Calculated properties

DFT-HSE06 gives V_O–F complex near the a-Al2O3/a-In3GaZn2O8 interface (2.6 Å from interface 1 on the amorphous In3GaZn2O8 side) (remark: one site in one model; not checked against measurements) an EB, positive when bound, relative to interstitial F 5.9 Å deep in amorphous In3GaZn2O8, EF = E_CBM of amorphous In3GaZn2O8 of 1.25 eV.